clean Cu(111) surface, band of the umbrella of CH3 bonded to C (one mode per cell) at the reacting site after the step EtSH → SEt* + H* (EtSH dissociates at a bond to H), cell area 0.9 nm² / rev-vdW-DF2 (remark: not checked against measurements; the product may have lower forms) / infrared intensity (per cell, field normal to the surface): 0.0 km/mol
(101) surface of α-cristobalite SiO2 with 4.9 Q³ silanols/nm², band of the O-H stretch of OH bonded to Hf and Si (one mode per cell) at the reacting site after the step Hf-O-H* + ZnEt2 → Hf-O-ZnEt* + C2H6 (earlier: HfCl4 binds at O-H and loses Cl as HCl, then H2O replaces the grafted group's Cl with OH, releasing HCl (three times)), cell area 1.6 nm² / rev-vdW-DF2 (remark: not checked against measurements; the product may have lower forms) / infrared intensity (per cell, field normal to the surface): 12 km/mol